Simulation summary

compound & symmetry & theory & remark & mixing energy relative to W and Ag in the Im$\bar{3}$m structure [meV atom⁻¹] \\
\hline
AgW$_3$ & #225 & DFT (PBE) & doubtful: it includes the strain energy of another functional's geometry & 674.1 \\